According to r²SCAN+rVV10 with HSE06 band edges, cubic MgAl2O4(100) with a bcc Mo(110) overlayer, coincidence cell 2 (remark: this method failed a lab check: a barrier's change between two metals on one substrate) has an n-SBH of 2.61 eV and a p-SBH of 4.66 eV.

According to r²SCAN+rVV10 with HSE06 band edges, cubic LiCl(100) with a cubic AcH2(111) overlayer, coincidence cell 2 (remark: this method failed a lab check: a barrier's change between two metals on one substrate) has an n-SBH of 2.32 eV and a p-SBH of 5.57 eV.

According to r²SCAN+rVV10 with HSE06 band edges, monolayer WSe2 on Pt(111) (remark: this method failed a lab check: a barrier's change between two contacts, against spectra) has an n-SBH of 1.19 eV and a p-SBH of 0.560 eV.

According to r²SCAN with HSE06 band edges, a film of Sn on Si(111) has an n-SBH of 0.683 eV and a p-SBH of 0.436 eV. As measured, Sn on Si has a Schottky barrier for electrons of 0.58 eV (100 to 200 K, n-type, polycrystalline contact, (111) and (100) faces, C-V).

According to r²SCAN+rVV10 with HSE06 band edges, tetragonal PbF4(001) with a fcc Pt(100) overlayer (remark: this method failed a lab check: a barrier's change between two metals on one substrate) has an n-SBH of 0.206 eV and a p-SBH of 3.55 eV.

According to r²SCAN+rVV10 with HSE06 band edges, hexagonal AlN(10-10) with an AlB2-type ThNi2(10-11) overlayer (remark: this method failed a lab check: a barrier's change between two metals on one substrate) has an n-SBH of 2.86 eV and a p-SBH of 2.78 eV.

According to r²SCAN+rVV10 with HSE06 band edges, rhombohedral CdCl2(0001) with a C15 ScNi2(100) overlayer (remark: this method failed a lab check: a barrier's change between two metals on one substrate) has an n-SBH of 0.235 eV and a p-SBH of 4.63 eV.

At the r²SCAN with HSE06 band edges level, a film of Ho on AlGaAs2(001) (remark: this method failed a lab check: a barrier's change between two contacts on one III–V crystal; this method failed a lab check: a barrier's change between two nitrides or other such compounds on Si or Ge; 4f levels left out) shows an n-SBH of 0.320 eV and a p-SBH of 1.42 eV.

According to r²SCAN+rVV10 with HSE06 band edges, rhombohedral InF3(10-14) with a cubic Nb3Pt(100) overlayer (remark: this method failed a lab check: a barrier's change between two metals on one substrate) has an n-SBH of 1.16 eV and a p-SBH of 5.28 eV.

According to r²SCAN+rVV10 with HSE06 band edges, Ta(110) on a Sc2O3(110) substrate has an n-SBH of 1.53 eV.

At the r²SCAN+rVV10 with HSE06 band edges level, 1L-SnS2 supported on Ag(110) (remark: this method failed a lab check: a barrier's change between two contacts, against spectra) shows an n-SBH of 0.131 eV and a p-SBH of 2.33 eV.

At the r²SCAN+rVV10 with HSE06 band edges level, Fm-3m Co2FeAl(110) on P63/m Si3N4(10-10) (remark: this method failed a lab check: a barrier's change between two metals on one substrate) shows an n-SBH of 3.79 eV and a p-SBH of 2.00 eV.